Ru(0001)-(1×1)-H with H in all fcc hollows, Br atom (bonded to Ru of the surface) of reacted Br2 (split into 2 × Br (on Ru)), coverage 0.99 per nm² | r²SCAN+rVV10 (remark: other products may be lower) | bromine–ruthenium bond distance to the surface 2.67 angstrom | vertical offset Δz from the highest non-H atom of the pre-adsorption surface 2.8 angstrom